Formula; Symmetry; Case; Method; Defect formation energy [eV]
rhombohedral Cu1 O1 P1 Th1; R-3m; neutral missing Cu atom (v_Cu), μ_Cu at the Cu-rich limit; r2SCAN; 1.4